Calculated properties

(101)-oriented L10 CdPt surface
functional: PET-MAD, on structures that it relaxed and DFT didn't
remark: on (101), next to Pt
MLIP energy of adjacent coadsorbed H<sub>2</sub> fragments (MLIP-relaxed structures): -0.85 eV

IrPd21Ge8Te6 (Cm), (001) surface
functional: PET-MAD, on structures that it relaxed and DFT didn't
remark: on the first side of (001), next to Ir
MLIP energy of adjacent coadsorbed H<sub>2</sub> fragments (MLIP-relaxed structures): -0.70 eV

Co4Ge3As (Pm), (011) surface
functional: PET-MAD, on structures that it relaxed and DFT didn't
remark: on the GeAs side of (011), next to Co and Ge
MLIP energy of adjacent coadsorbed H<sub>2</sub> fragments (MLIP-relaxed structures): -0.25 eV